With r2SCAN, we obtain for La₂Ni₄GaSn₃ (space group P-4m2, #115) a ΔE_f of -0.57 eV/atom. With r2SCAN, we obtain for Ba₂(HF)₃(AsF₆)(BF₄)₂F (space group P6₃/mmc, #194) a barium electric field gradient (V_zz) of -1.37 ×10²¹ V/m², a (V_xx − V_yy)/V_zz at the Ba site of 0.00, an absolute value of the nuclear quadrupole coupling constant of barium of 7.84 MHz, a maximum barium nuclear quadrupole resonance (NQR) frequency of 3.92 MHz, a boron electric field gradient (V_zz) of 0.129 ×10²¹ V/m² and a (V_xx − V_yy)/V_zz at the B site of 0.00. Calculations on Tl₄SeCl₂ (space group I-42d, #122) with r²SCAN+rVV10 yield a minimum Tl–Cl interatomic distance of 3.08 angstrom and a minimum Tl–Se interatomic distance of 3.09 angstrom. Calculations on tetrafluorogermane (space group I4/mmm, #139) with HSE06 yield a calculated E_gap of 6.44 eV.